Simulation summary

Compound & System & Theory & Remark & ²H quadrupole coupling constant C_Q [MHz] & Asymmetry parameter η of the electric field gradient tensor \\
\hline
In$_{2}$O$_{3}$ in the amorphous phase & H atom (of a hydroxyl; nearest O at 0.967 and 2.33 Å; its O has In at 2.16 Å (which has 5 O), In at 2.33 Å (5 O), In at 2.34 Å (6 O)) at interstitial H (charge +1; as a hydroxyl; nearest metals In at 2.7 Å, In at 2.7 Å, In at 2.7 Å, In at 2.8 Å and In at 2.9 Å) & LAK on r2SCAN geometries & such values missed their lab check, which had only other elements; a learned potential made the glass & 0.299 & 0.03 \\